Formula; Symmetry; Method; Result
AgS₂O₆F₂; P2₁/c; r2SCAN; "C44 5.5 GPa; C55 7.9 GPa; C66 11.5 GPa; C15 -1.6 GPa; C25 -0.9 GPa; C35 -1.0 GPa"
NiPd2Sb4; C2/m; r2SCAN; "rigidity modulus 38.3 GPa; E 101 GPa; Poisson ratio (ν) 0.32; crystallographic density Dx 8.61 g cm⁻³; B 93.4 GPa; universal anisotropy index A^U 0.77"
CaAg₂; P6/mmm; r2SCAN; resistivity–mean free path product along the worst axis 19.0 ×10⁻¹⁶ Ω m²
Zr₂RuIr₃Si₄; P4̄m2; r2SCAN; formation enthalpy -0.96 eV/atom
Sr₃LaMn₂W₂O₁₂; P1; r²SCAN+U; "energy above the convex hull 12 meV/atom; crystallographic density Dx 6.82 g cm⁻³"
Ca₂Cu₅Al₁₂; R3̄m; r2SCAN; "CIE 1976 lightness 88; a* value -1; CIELAB yellow-blue coordinate b* 1; colour coordinate C* (CIELAB) 1"
ZrPd2Cd; Fm-3m; r2SCAN; "minimum Pd–Cd interatomic distance 2.84 angstrom; minimum Zr–Pd interatomic distance 2.84 angstrom"
LaMg2Rh2; I4/mmm; r2SCAN; "La 5d partial density of states at the Fermi level per eV per La atom 0.46; La 4f partial density of states at the Fermi level per eV per La atom 0.040; Rh 4d partial density of states at the Fermi level per eV per Rh atom 0.42"
La₃W₂N₆; I4/mmm; r2SCAN; "2p-projected electron count per N site in the occupied bands 4.0; mean energy of the filled nitrogen 2p states measured from the Fermi level -4.40 eV"
Ra2AmMoO6; Fmmm; r²SCAN+U; "magnitude of the Am spin magnetic moment with spin-orbit coupling 4.93 μB; magnitude of the Mo spin magnetic moment with spin-orbit coupling 0.69 μB"
Tl₂PrPmSe₄; P2/m; r²SCAN+rVV10 shifted to the HSE06 gap; "n∞ 2.73; clamped-ion dielectric permittivity ε(∞) 7.46; n(589 nm) 3.00; static electronic birefringence 0.037; Δn at 589 nm 0.048; photon energy hν at the 1 per micron onset of direct absorption 2.63 eV"
Gd₃AcV₄O₁₆; C222; r²SCAN shifted to the HSE06 gap; "index of refraction for a-polarized light (589 nm) 2.19; RI at 589 nm (along b) 2.02; real part of the refractive index for E ∥ c at 589 nm 2.02"